magnesium aluminate spinel, against: GaN
functional: G₀W₀@r2SCAN
bandgap calculated with G0W0: 8.74 eV